Computed values

crystal, case, functional, volume per atom [Å3/atom]
antiperovskite Ti3AlN, -1.5% isotropic strain within the (111) plane, DFT (PBEsol), 13.5